Calculated properties

Task: estimate the HSE06 result for a (10-10) slab of K$_2$Mg$_2$Si$_2$O$_7$ in P-31m (d$_{slab}$ = 4.4 Å).
Answer: calculated direct gap E$_g$,dir 4.529 eV

Q: What does r²SCAN+D3(BJ) give for the (11-20) surface of Pt2AgCu4 in R3m (4.0 Å film)?
A: The work function is 4.73 eV.

Task: estimate the PBEsol+SOC result for MgEr2 in I4/mmm.
Answer: magnetic moment 1.44 μ_B/atom

Q: What does r²SCAN give for the point defect Zn$_{\mathrm{Ga}}$ (next to 1 Ga and 3 Pt) in Y$_3$PtGa$_3$ in P-1 (1 in every 12 substituted)?
A: The lattice parameter a is 4.312 angstrom, the unit-cell edge length b is 5.760 angstrom, the lattice constant c is 13.60 angstrom, the average bond length at the dopant site (4 nearest neighbors) is 2.670 angstrom and the relative change in volume per atom is -0.083 %.

Task: estimate the r²SCAN result for IrCoPtAl in P4mm.
Answer: lattice parameter a 2.802 angstrom and lattice constant c 6.901 angstrom

Q: What does HSE12s give for a sheet of Sn2InSbTe5 in Cmc21 (2 layers)?
A: The calculated direct gap E$_g$,dir is 1.139 eV.

Task: estimate the HSE06 result for a (11-20) slab of MgZn$_2$N$_2$ in P-3m1 (d$_{slab}$ = 8.3 Å).
Answer: E$_{vac}$ − E$_{CBM}$ 4.03 eV

Task: estimate the HSE12s result for the point defect Mn$_{\mathrm{Fe}}$ in BaFe$_2$Al$_9$ in P6/mmm (16.7% Mn-doped).
Answer: density of states within about 0.4 eV of the Fermi energy 0.303 states/eV per atom, spin polarisation near the Fermi level -33.25 %, total spin magnetic moment of the cell 8.974 μB and maximum site-projected spin moment 3.413 μB

Task: estimate the r²SCAN result for a (110) slab of TiNi$_2$Ga in P4/mmm (d$_{slab}$ = 8.5 Å).
Answer: density of states within about 0.2 eV of the Fermi energy 0.719 states/eV per atom

Task: estimate the r²SCAN result for the point defect Ge$_{\mathrm{Ga}}$ (site 2 of 2) in Ga$_3$AlAs$_4$ in Pmm2 (1 in every 12 substituted).
Answer: calculated largest gap near E$_F$ 1.014 eV and calculated gap between the highest occupied and lowest unoccupied levels 0.000 eV
When Ga0.75Al0.25As (alloy, F-43m) is measured, the band gap is 1.81 eV (film, 300 K, direct, reflectivity).

Task: estimate the optPBE-vdW result for the point defect La$_{\mathrm{Ba}}$ in Ba$_4$SrAu$_2$O$_8$ in I4/mmm (1 in every 12 substituted) (remark: doubtful: it includes the strain energy of another functional's geometry).
Answer: ΔE$_{sub}$ -1.66 eV

Task: estimate the MACE-MPA-0 (machine-learned potential) result for WSnS$_3$Se in Imm2.
Answer: mean atomic volume 23.0 A^3/atom

Q: What does r²SCAN give for the point defect O$_{\mathrm{i}}$[0] in Ba$_5$Au$_2$O$_8$ in I4/mmm (supercell of 30 atoms)?
A: The maximum host-atom displacement is 0.082 angstrom.

Q: What does LDA give for the point defect Va$_{\mathrm{Y}}$[0] in YAgZrS$_4$ in Imma (pure-element reservoirs, 28-atom supercell) (remark: doubtful: it includes the strain energy of another functional's geometry)?
A: The formation energy E$_f$ is 8.95 eV.

Task: estimate the OFR2 result for V$_3$SbRh$_{12}$ in Im-3m (remark: doubtful: it includes the strain energy of another functional's geometry).
Answer: enthalpy of mixing ΔH$_{mix}$ from the Pm-3m end members VRh$_3$ and SbRh$_3$ 3.503 meV per atom

Q: What does LDA give for Ta$_4$Ir$_4$Al$_7$Pb in C2/m (large pair separation)?
A: The density of states within about 0.4 eV of the Fermi energy is 0.383 states/eV per atom.

Q: What does HSEsol give for the point defect H$_{\mathrm{i}}$[0] in Ba$_3$Hf$_2$MnO$_9$ in P-3m1 (supercell of 30 atoms)?
A: The calculated largest gap near E$_F$ is 2.591 eV, the calculated gap between the highest occupied and lowest unoccupied levels is 2.591 eV, the total spin magnetic moment of the cell is 7 μB and the maximum site-projected spin moment is 3.690 μB.

Q: What does r²SCAN give for a (11-20) slab of MgHf$_2$C in R3m (d$_{slab}$ = 8.1 Å)?
A: The work function is 3.41 eV.

Task: estimate the r²SCAN result for YbCuSb$_2$ in P4/nmm.
Answer: mean atomic volume 22.7 A^3/atom

Q: What does r²SCAN give for a (11-20) slab of B8 AlP (d$_{slab}$ = 7.2 Å)?
A: The surface energy per unit area is 0.57 J/m^2.

Q: What does HSE12s give for a (001) slab of TaIr in Pmma (d$_{slab}$ = 14.4 Å)?
A: The work function is 4.53 eV.

Task: estimate the HISS result for a neutral Zr-on-Hf antisite in Sc4Hf3ZrN8 in R-3m (32-atom cell).
Answer: density of states within about 0.4 eV of the Fermi energy 0.184 states/eV per atom

Q: What does PBEsol give for Rb$_4$Na$_2$BiAs in C2/m?
A: The mean atomic volume is 38.7 A^3/atom.

Q: What does HSE06 give for Ca$_2$La$_2$Pd$_2$CuAg in Cm?
A: The aggregate compressional wave velocity V$_P$ is 3.532 km s⁻¹, the S-wave velocity of the polycrystalline material is 1.789 km s⁻¹ and the Debye temperature (elastic) is 201.8 K.